Computed values

HfPtPd2 (space group P4/mmm) | MACE-MPA-0 (machine-learned potential) | shear modulus (Hill average) 102.4 GPa | Young's modulus (Hill average) 265.9 GPa | elastic constant C11 344.9 GPa | elastic constant C12 163.8 GPa | elastic constant C13 161.2 GPa | elastic constant C33 312.7 GPa
Tl2CaI4 (space group C2/m), under 3 GPa | r2SCAN meta-GGA (remark: without LO-TO splitting) | highest zone-center phonon 202 cm-1